Relaxed structures from a DFT study of HCOO adsorbed on Rh(211) precovered with 9.4 CO per nm²

They can include metastable forms and reference structures, such as a clean host or a free molecule. Learned potentials proposed many of the starting structures, and made any amorphous part.

A slab (C11HO12Rh72), relaxed in rev-vdW-DF2 with the first 36 atoms held:
96
Lattice="10.4379 0 0 -2.0876 10.227 0 0 0 25" pbc="T T F"
Rh 9.394 0.852 6
Rh 7.307 2.557 6
Rh 5.219 4.261 6
Rh 3.131 5.966 6
Rh 1.044 7.67 6
Rh -1.044 9.375 6
Rh 3.479 0 6.778
Rh 1.392 1.704 6.778
Rh -0.696 3.409 6.778
Rh 7.654 5.114 6.778
Rh 5.567 6.818 6.778
Rh 3.479 8.523 6.778
Rh 5.915 0.852 7.556
Rh 3.827 2.557 7.556
Rh 1.74 4.261 7.556
Rh -0.348 5.966 7.556
Rh 8.002 7.67 7.556
Rh 5.915 9.375 7.556
Rh 0 0 8.334
Rh 8.35 1.704 8.334
Rh 6.263 3.409 8.334
Rh 4.175 5.114 8.334
Rh 2.088 6.818 8.334
Rh 0 8.523 8.334
Rh 2.436 0.852 9.112
Rh 0.348 2.557 9.112
Rh 8.698 4.261 9.112
Rh 6.611 5.966 9.112
Rh 4.523 7.67 9.112
Rh 2.436 9.375 9.112
Rh 6.959 0 9.89
Rh 4.871 1.704 9.89
Rh 2.783 3.409 9.89
Rh 0.696 5.114 9.89
Rh -1.392 6.818 9.89
Rh 6.959 8.523 9.89
Rh 9.389 0.846 10.645
Rh 7.313 2.559 10.642
Rh 5.211 4.256 10.641
Rh 3.128 5.957 10.641
Rh 1.045 7.677 10.642
Rh -1.049 9.369 10.645
Rh 1.37 1.677 11.434
Rh 9.735 3.386 11.442
Rh 7.643 5.104 11.417
Rh 5.554 6.802 11.449
Rh 3.472 8.509 11.417
Rh 1.37 10.216 11.442
Rh 5.927 0.855 12.188
Rh 3.816 2.541 12.194
Rh 1.726 4.247 12.194
Rh -0.348 5.979 12.188
Rh 7.998 7.669 12.2
Rh 5.915 9.37 12.2
Rh 6.231 3.392 12.971
Rh 4.167 5.104 12.964
Rh 2.078 6.783 12.971
Rh 8.346 10.222 12.983
Rh 8.318 1.673 13.153
Rh -0.025 8.485 13.153
Rh 8.687 4.245 13.723
Rh 2.422 9.36 13.723
Rh 2.388 0.862 13.769
Rh 0.367 2.512 13.769
Rh 6.543 5.901 13.85
Rh 4.473 7.591 13.85
Rh 4.844 1.701 14.523
Rh 0.698 5.087 14.522
Rh 8.968 6.77 14.538
Rh 4.84 10.141 14.538
Rh 2.862 3.505 14.556
Rh 7.011 8.587 14.582
C 8.046 2.748 14.862
C 1.083 8.433 14.862
C 6.4 5.459 15.643
C 4.069 7.364 15.643
O 1.932 0.576 15.791
O 0.179 2.009 15.791
C 5.543 0.449 15.954
O 7.799 2.62 16.004
C 4.158 2.88 16.008
C 1.993 4.654 16.006
C -0.669 5.521 15.954
C 8.357 8.048 15.997
O 1.008 8.165 16.004
C 6.214 9.798 15.997
C 0.967 1.184 16.338
O 6.329 5.231 16.767
O 3.862 7.251 16.768
O 5.3 0.135 17.052
O 4.367 3.066 17.14
O 2.135 4.899 17.137
O -0.927 5.22 17.052
O 8.65 8.298 17.098
O 6.401 10.136 17.098
H 0.794 0.973 17.41

A slab (C11HO12Rh72), relaxed in rev-vdW-DF2 with the first 36 atoms held:
96
Lattice="10.4379 0 0 -2.0876 10.227 0 0 0 25" pbc="T T F"
Rh 9.394 0.852 6
Rh 7.307 2.557 6
Rh 5.219 4.261 6
Rh 3.131 5.966 6
Rh 1.044 7.67 6
Rh -1.044 9.375 6
Rh 3.479 0 6.778
Rh 1.392 1.704 6.778
Rh -0.696 3.409 6.778
Rh 7.654 5.114 6.778
Rh 5.567 6.818 6.778
Rh 3.479 8.523 6.778
Rh 5.915 0.852 7.556
Rh 3.827 2.557 7.556
Rh 1.74 4.261 7.556
Rh -0.348 5.966 7.556
Rh 8.002 7.67 7.556
Rh 5.915 9.375 7.556
Rh 0 0 8.334
Rh 8.35 1.704 8.334
Rh 6.263 3.409 8.334
Rh 4.175 5.114 8.334
Rh 2.088 6.818 8.334
Rh 0 8.523 8.334
Rh 2.436 0.852 9.112
Rh 0.348 2.557 9.112
Rh 8.698 4.261 9.112
Rh 6.611 5.966 9.112
Rh 4.523 7.67 9.112
Rh 2.436 9.375 9.112
Rh 6.959 0 9.89
Rh 4.871 1.704 9.89
Rh 2.783 3.409 9.89
Rh 0.696 5.114 9.89
Rh -1.392 6.818 9.89
Rh 6.959 8.523 9.89
Rh 9.39 0.846 10.645
Rh 7.313 2.559 10.642
Rh 5.211 4.257 10.641
Rh 3.128 5.957 10.641
Rh 1.045 7.677 10.642
Rh -1.049 9.369 10.645
Rh 1.37 1.677 11.434
Rh 9.735 3.386 11.442
Rh 7.643 5.104 11.417
Rh 5.554 6.802 11.449
Rh 3.472 8.509 11.417
Rh 1.371 10.216 11.442
Rh 5.928 0.855 12.188
Rh 3.816 2.541 12.194
Rh 1.726 4.247 12.194
Rh -0.347 5.979 12.188
Rh 7.998 7.669 12.2
Rh 5.915 9.37 12.2
Rh 6.231 3.393 12.971
Rh 4.167 5.104 12.964
Rh 2.078 6.783 12.972
Rh 8.346 10.222 12.983
Rh 8.318 1.673 13.153
Rh -0.025 8.485 13.153
Rh 8.687 4.245 13.724
Rh 2.422 9.361 13.723
Rh 2.389 0.862 13.769
Rh 0.367 2.512 13.77
Rh 4.473 7.591 13.85
Rh 6.543 5.901 13.85
Rh 4.845 1.701 14.522
Rh 0.698 5.087 14.523
Rh 8.968 6.77 14.538
Rh 4.84 10.141 14.539
Rh 2.862 3.505 14.555
Rh 7.011 8.587 14.582
C 8.047 2.747 14.862
C 1.083 8.432 14.862
C 6.404 5.462 15.644
C 4.066 7.359 15.642
O 1.934 0.577 15.791
O 0.178 2.007 15.791
C 5.541 0.449 15.954
O 7.8 2.62 16.004
C 4.164 2.886 16.005
C 1.987 4.645 16.009
C -0.67 5.521 15.954
C 8.359 8.05 15.996
O 1.008 8.165 16.004
C 6.212 9.796 15.998
C 0.968 1.183 16.338
O 6.337 5.238 16.77
O 3.856 7.242 16.766
O 5.297 0.136 17.052
O 4.378 3.075 17.136
O 2.125 4.882 17.143
O -0.928 5.221 17.052
O 8.654 8.301 17.096
O 6.397 10.131 17.1
H 0.795 0.972 17.41

A slab (C11HO12Rh72), relaxed in rev-vdW-DF2 with the first 36 atoms held:
96
Lattice="10.4379 0 0 -2.0876 10.227 0 0 0 25" pbc="T T F"
Rh 9.394 0.852 6
Rh 7.307 2.557 6
Rh 5.219 4.261 6
Rh 3.131 5.966 6
Rh 1.044 7.67 6
Rh -1.044 9.375 6
Rh 3.479 0 6.778
Rh 1.392 1.704 6.778
Rh -0.696 3.409 6.778
Rh 7.654 5.114 6.778
Rh 5.567 6.818 6.778
Rh 3.479 8.523 6.778
Rh 5.915 0.852 7.556
Rh 3.827 2.557 7.556
Rh 1.74 4.261 7.556
Rh -0.348 5.966 7.556
Rh 8.002 7.67 7.556
Rh 5.915 9.375 7.556
Rh 0 0 8.334
Rh 8.35 1.704 8.334
Rh 6.263 3.409 8.334
Rh 4.175 5.114 8.334
Rh 2.088 6.818 8.334
Rh 0 8.523 8.334
Rh 2.436 0.852 9.112
Rh 0.348 2.557 9.112
Rh 8.698 4.261 9.112
Rh 6.611 5.966 9.112
Rh 4.523 7.67 9.112
Rh 2.436 9.375 9.112
Rh 6.959 0 9.89
Rh 4.871 1.704 9.89
Rh 2.783 3.409 9.89
Rh 0.696 5.114 9.89
Rh -1.392 6.818 9.89
Rh 6.959 8.523 9.89
Rh 9.386 0.85 10.646
Rh 5.21 4.26 10.646
Rh 1.046 7.672 10.625
Rh -1.051 9.376 10.623
Rh 7.302 2.544 10.654
Rh 3.121 5.953 10.65
Rh 1.375 1.687 11.438
Rh 7.65 5.099 11.426
Rh 5.549 6.8 11.444
Rh 3.474 8.505 11.43
Rh 1.384 10.22 11.428
Rh 9.741 3.384 11.457
Rh 5.924 0.851 12.2
Rh 3.818 2.553 12.201
Rh 1.735 4.248 12.212
Rh -0.346 5.978 12.174
Rh 7.978 7.665 12.189
Rh 5.917 9.374 12.205
Rh 6.235 3.4 12.969
Rh 4.17 5.112 12.976
Rh -0.023 8.528 12.957
Rh 8.349 10.206 12.965
Rh 8.329 1.684 13.149
Rh 2.071 6.859 13.067
Rh 2.41 0.816 13.746
Rh 2.421 9.396 13.697
Rh 0.384 2.493 13.78
Rh 8.707 4.246 13.769
Rh 6.56 5.907 13.847
Rh 4.499 7.617 13.861
Rh 4.845 1.696 14.532
Rh 9.013 6.82 14.503
Rh 2.863 3.477 14.581
Rh 0.708 5.128 14.57
Rh 7.036 8.599 14.585
Rh 4.857 10.155 14.555
C 8.118 2.71 14.888
C 1.371 7.031 14.933
C 6.405 5.358 15.607
O 1.975 0.428 15.739
C 4.266 7.319 15.673
O 0.255 1.907 15.795
C 5.526 0.407 15.946
C -0.869 5.368 15.863
O 1.455 7.741 15.875
O 7.873 2.54 16.024
C 4.144 2.837 16.036
C 8.457 8.084 15.964
C 6.211 9.754 16.025
C 1.909 4.435 16.083
C 1.033 1.054 16.312
O 6.339 5.063 16.716
O 4.153 7.144 16.805
O 5.25 0.061 17.027
O 9.287 5.063 16.955
O -1.659 8.337 17.057
O 6.373 10.043 17.144
O 4.34 2.994 17.175
O 1.942 4.577 17.239
H 0.873 0.826 17.382

A slab (C11HO12Rh72), relaxed in rev-vdW-DF2 with the first 36 atoms held:
96
Lattice="10.4379 0 0 -2.0876 10.227 0 0 0 25" pbc="T T F"
Rh 9.394 0.852 6
Rh 7.307 2.557 6
Rh 5.219 4.261 6
Rh 3.131 5.966 6
Rh 1.044 7.67 6
Rh -1.044 9.375 6
Rh 3.479 0 6.778
Rh 1.392 1.704 6.778
Rh -0.696 3.409 6.778
Rh 7.654 5.114 6.778
Rh 5.567 6.818 6.778
Rh 3.479 8.523 6.778
Rh 5.915 0.852 7.556
Rh 3.827 2.557 7.556
Rh 1.74 4.261 7.556
Rh -0.348 5.966 7.556
Rh 8.002 7.67 7.556
Rh 5.915 9.375 7.556
Rh 0 0 8.334
Rh 8.35 1.704 8.334
Rh 6.263 3.409 8.334
Rh 4.175 5.114 8.334
Rh 2.088 6.818 8.334
Rh 0 8.523 8.334
Rh 2.436 0.852 9.112
Rh 0.348 2.557 9.112
Rh 8.698 4.261 9.112
Rh 6.611 5.966 9.112
Rh 4.523 7.67 9.112
Rh 2.436 9.375 9.112
Rh 6.959 0 9.89
Rh 4.871 1.704 9.89
Rh 2.783 3.409 9.89
Rh 0.696 5.114 9.89
Rh -1.392 6.818 9.89
Rh 6.959 8.523 9.89
Rh 9.394 0.851 10.644
Rh 7.301 2.551 10.643
Rh 5.218 4.259 10.64
Rh -1.04 9.374 10.634
Rh 3.119 5.964 10.665
Rh 1.038 7.663 10.661
Rh 1.382 1.697 11.423
Rh 9.734 3.399 11.419
Rh 7.643 5.09 11.426
Rh 5.561 6.807 11.409
Rh 3.477 8.526 11.409
Rh 1.379 10.216 11.449
Rh 5.911 0.853 12.203
Rh 3.816 2.553 12.204
Rh 1.744 4.276 12.203
Rh -0.359 5.951 12.209
Rh 7.992 7.649 12.193
Rh 5.938 9.387 12.187
Rh 6.229 3.374 12.957
Rh 2.093 6.87 12.997
Rh -0.016 8.512 12.984
Rh -2.083 10.203 12.961
Rh 8.338 1.669 13.071
Rh 4.145 5.093 13.081
Rh 0.334 2.547 13.735
Rh 4.546 7.685 13.711
Rh 2.379 0.783 13.848
Rh 2.433 9.379 13.752
Rh 8.648 4.205 13.869
Rh 6.584 5.904 13.852
Rh 2.769 3.352 14.546
Rh 7.01 8.558 14.542
Rh 4.905 1.746 14.575
Rh -1.386 6.851 14.556
Rh 4.844 10.216 14.551
Rh 0.66 5.054 14.699
C 9.065 2.374 14.879
C 4.777 5.997 14.88
O 1.936 6.701 15.158
C 7.214 4.6 15.252
C 2.001 0.526 15.643
O 2.136 8.833 15.789
O 8.972 2.049 16.016
C 4.083 2.909 16.029
C 1.408 3.735 16.023
O 4.483 5.887 16.024
C 1.899 7.633 16.042
C 8.329 8.107 15.993
C 5.688 9.045 15.988
C 6.094 1.05 16.071
C -0.662 5.722 16.081
O 6.954 4.27 16.343
O 1.815 0.422 16.772
O 1.204 3.38 17.116
H 1.666 7.339 17.081
O 8.555 8.365 17.108
O 5.454 8.725 17.086
O 6.215 1.146 17.224
O 4.216 3.162 17.157
O -0.866 5.557 17.219

A slab (C11HO12Rh72), relaxed in rev-vdW-DF2 with the first 36 atoms held:
96
Lattice="10.4379 0 0 -2.0876 10.227 0 0 0 25" pbc="T T F"
Rh 9.394 0.852 6
Rh 7.307 2.557 6
Rh 5.219 4.261 6
Rh 3.131 5.966 6
Rh 1.044 7.67 6
Rh -1.044 9.375 6
Rh 3.479 0 6.778
Rh 1.392 1.704 6.778
Rh -0.696 3.409 6.778
Rh 7.654 5.114 6.778
Rh 5.567 6.818 6.778
Rh 3.479 8.523 6.778
Rh 5.915 0.852 7.556
Rh 3.827 2.557 7.556
Rh 1.74 4.261 7.556
Rh -0.348 5.966 7.556
Rh 8.002 7.67 7.556
Rh 5.915 9.375 7.556
Rh 0 0 8.334
Rh 8.35 1.704 8.334
Rh 6.263 3.409 8.334
Rh 4.175 5.114 8.334
Rh 2.088 6.818 8.334
Rh 0 8.523 8.334
Rh 2.436 0.852 9.112
Rh 0.348 2.557 9.112
Rh 8.698 4.261 9.112
Rh 6.611 5.966 9.112
Rh 4.523 7.67 9.112
Rh 2.436 9.375 9.112
Rh 6.959 0 9.89
Rh 4.871 1.704 9.89
Rh 2.783 3.409 9.89
Rh 0.696 5.114 9.89
Rh -1.392 6.818 9.89
Rh 6.959 8.523 9.89
Rh 9.394 0.851 10.646
Rh 7.301 2.551 10.649
Rh 5.216 4.257 10.646
Rh 1.043 7.659 10.648
Rh -1.043 9.374 10.637
Rh 3.116 5.967 10.664
Rh 1.382 1.696 11.41
Rh 9.731 3.395 11.412
Rh 7.643 5.091 11.418
Rh 5.556 6.807 11.401
Rh 3.478 8.526 11.409
Rh 1.389 10.21 11.405
Rh 5.915 0.854 12.207
Rh 3.825 2.571 12.2
Rh 1.735 4.261 12.208
Rh -0.356 5.956 12.197
Rh 7.996 7.656 12.191
Rh 5.944 9.384 12.195
Rh 2.081 6.866 13.001
Rh -0.002 8.502 12.962
Rh 8.327 1.663 13.051
Rh 6.225 3.374 13.057
Rh 4.122 5.098 13.07
Rh 8.353 10.172 13.079
Rh 2.46 0.812 13.722
Rh 4.517 7.683 13.722
Rh 2.408 9.375 13.747
Rh 0.329 2.511 13.81
Rh 8.673 4.216 13.824
Rh 6.563 5.942 13.81
Rh 9.024 6.83 14.536
Rh 4.86 1.683 14.585
Rh 2.776 3.35 14.56
Rh 6.963 8.498 14.561
Rh 4.832 10.196 14.563
Rh 0.651 5.048 14.682
C 0.798 0.662 14.858
C 9.003 2.418 14.884
C 6.882 4.231 14.895
C 4.704 5.995 14.859
O 1.879 6.718 15.185
O 1.958 8.876 15.764
O 0.704 0.44 16.017
O 8.797 2.127 16.011
C 1.378 3.713 16.008
O 6.656 3.969 16.026
C -0.849 5.501 15.971
O 4.457 5.833 16.007
C 1.742 7.675 16.033
C 8.243 7.92 16.046
C 5.627 8.99 15.995
C 6.03 0.949 16.098
C 3.948 2.748 16.083
O 1.149 3.359 17.096
O 9.268 5.214 17.058
H 1.442 7.404 17.061
O 5.381 8.658 17.088
O 4.034 2.905 17.232
O 8.409 8.09 17.186
O 6.106 1.008 17.255
